Computed values

formula  symmetry  functional  nearest neighbours (Ti–Ge) [Å]  nearest neighbours (Ti–Ti) [Å]
Ti10Ge7  P-31m  r2SCAN  2.47  2.66